Computed values

optB86b-vdW on r²SCAN geometries predicts that vacancy-assisted Ir migration in MoP (P-6m2) (on P's site, paired with a vacancy of P) (remark: not checked against measurements; the host rearranges differently round the pair and the lone vacancy) has a solute-vacancy binding energy (positive if they attract) of 0.49 eV.

PBEsol on r²SCAN geometries predicts that vacancy-assisted Ag migration in ScAl (Pm-3m) (on Al's site, paired with a vacancy of Al) (remark: not checked against measurements) has a solute-vacancy binding energy (positive if they attract) of 0.01 eV.

r²SCAN gives vacancy-assisted Be migration in Ta<sub>2</sub>AlC (P6<sub>3</sub>/mmc) (on Al's site, paired with a vacancy of Al) (remark: not checked against measurements) a solute-vacancy binding energy (positive if they attract) of -0.07 eV.

RPBE on r²SCAN geometries predicts that vacancy-assisted Os migration in TaN (P-62m) (on Ta's site, paired with a vacancy of Ta) (remark: not checked against measurements; may not be converged with the cell's size) has a solute-vacancy binding energy (positive if they attract) of 0.26 eV.